First-principles data

According to HSE06 hybrid DFT, an O atom (bonded to 2 Si at 1.63 to 1.66 Å with an angle of 137°; 3.3 Å from the defect's centre; 0.8 Å into the amorphous SiO2 from the interface) at interstitial H (charge 0; spin moment 1 μB; 2.0 Å into the amorphous SiO2 from the interface) in a stack of SiO2/Si(111) (remark: one small model of the interface; a bond of the stack has broken) has an IAO partial charge on O in the ground state of -0.90 e.
At the r²SCAN-D4//ωB97X-D3(BJ) level, the gas-phase dissociative ionization e⁻ + La(NEtMe)2(OH) → La(NEtMe)(OH)⁺ + NEtMe + 2 e⁻ (remark: not checked against measurements) shows a thermochemical threshold E_th(0 K) of 7.78 eV.
At the harmonic transition-state theory on optB88-vdW//rev-vdW-DF2 level, the reaction Mo(CH2CHCH2)Cp(CO)2* → Mo(CH2CCH2)Cp(CO)2* + H* on Mo(111) (remark: the same calculation in rev-vdW-DF2 missed its lab check on barriers; the barrier may be far too high, as the path may not begin at the reactant's lowest pose) shows a log10 of the forward rate constant in s⁻¹ at 200 °C of 5.3, a log10 of the forward rate constant in s⁻¹ at 300 °C of 6.8, a log10 of the forward rate constant in s⁻¹ at 400 °C of 7.8, a log10 k_b (s⁻¹ per site, unit coverages) at 300 °C of 0.8 and a log10 of the reaction probability per gas-surface collision at 300 °C of 0.0.
According to optB88-vdW//rev-vdW-DF2, AlH2Br(ads) → AlH2(ads) + Br(ads) on the W(110) surface (remark: this method puts whole depositions too far uphill) has a reaction energy with each species adsorbed separately of -0.15 eV.
According to r²SCAN+rVV10, the band of the Si-Cl stretch of Cl bonded to Si (one mode per cell) at the reacting site after the step SiMe3Cl → SiMe3* + Cl* on p(2×2) buckled-dimer reconstruction of clean Si(100) (1.2 nm² per periodic cell) (remark: the product may have lower forms) has a harmonic vibrational frequency of 512 1/cm and a harmonic frequency with H replaced by D of 511 1/cm.
According to LAK on r²SCAN geometries, an O atom (bonded to 3 In and 1 Zn; 2.43 Å from the defect) at an O vacancy with one H 4.6 Å away (charge -1; as H on metal; the missing O was bonded to 3 In and 1 Zn; the metals nearest to the vacant site are In at 1.7 Å, In at 2.3 Å, In at 2.5 Å, In at 2.5 Å and Zn at 3.5 Å) in amorphous In-Zn oxide (In:Zn = 1:1) (remark: such values missed their lab check; a learned potential made the glass; it may ionize in a larger cell; metals trap two of the electrons, and in HSE06 such forms are almost never as stable as charge +1) has a nuclear quadrupole coupling constant C_Q of ¹⁷O of -1.32 MHz.
According to HSE06 hybrid DFT, B on C's site next to Ge on Si's site in 4H-SiC (P63mc) (4H polytype, charge +1, spin 1, on the hexagonal site of Si and the quasi-cubic site of C, about C1 symmetry) (remark: such values missed their lab check; the ground state is unsure; not corrected for spin contamination; values under 150 MHz may be the supercell's) has a ZFS parameter D (spin-spin only) of 3022 MHz and an absolute value of the rhombic ZFS parameter E (spin-spin part) of 21 MHz.
According to r2SCAN meta-GGA, a Zn atom (bonded to 3 O; to 4 O without the defect; 2.27 Å from the defect) at an O vacancy (charge +2; the missing O was bonded to 4 Zn; nearest metals Zn at 2.3 Å, Zn at 2.4 Å, Zn at 2.6 Å, Zn at 3.3 Å and Zn at 3.4 Å) in amorphous Ga-Zn oxide (Ga:Zn = 1:5) (remark: such values missed their lab check; a learned potential made the glass) has a C_Q (e²qQ/h) of ⁶⁷Zn of 54.3 MHz and an electric-field-gradient (EFG) asymmetry η of 0.06.
According to RPBE ΔSCF on r²SCAN+rVV10 geometries, an F atom (bonded to Ta of the surface) of reacted CF3 (split into CF2 (on Ta) and F (on Ta)) on bare cubic TaN(100), distorted (coverage 0.65 per nm²) (remark: its lab check passed, but had no case like this; the thin slab distorts; the surface is metastable, as it has a lower form; the slab is probably too thin, so it may be 0.4 eV off; other products may be lower) has a binding energy of the F 1s photoemission line (zero at the Fermi level, calibrated using one measured line) of 684.22 eV.
At the PBEsol on HSE06 geometries level, a Si–Si defect pair (Si_Zr–Si_Zr) in monoclinic ZrO2 (charge -1, spin 1/2, about C1 symmetry, nucleus: Zr with 7 O at 2.02 to 2.29 Å, 3.26 Å from the atom with the most spin) (remark: hardly checked against measurements for such a metal; this charge is never the stable one; the orbital term is left out, and may be large; the isotropic part lacks core polarization) shows a ⁹¹Zr anisotropic hyperfine coupling constant b (A∥ = a + 2b) of -3.63 MHz.
According to RPBE//r²SCAN+rVV10, the reaction Br* + H* → HBr(g) (recombinative desorption) at the two atoms of one dimer (C-Br and C-H) on otherwise H-covered diamond(001)-2×1 (1.01 nm² cell) (remark: not checked against measurements; the surface rearranged as it relaxed) has an overall reaction energy, products separated of 2.41 eV.
According to HISS, a single H₂O (molecular or dissociated into 2 OH) in a-InGaO (In:Ga = 1:5) (at a site beside a void where it rests at charge 0 as two hydroxyls, with O bonded to Ga at 1.92 Å, In at 2.15 Å, and O bonded to Ga at 1.95 Å, In at 2.18 Å, Fermi level at the conduction band minimum, against water vapour) (remark: a learned potential made the glass; not checked against measurements, and a related check on crystals missed; without dispersion; one site in one model; includes a lasting rearrangement of the glass) has an E_f (q = 0) of -0.68 eV.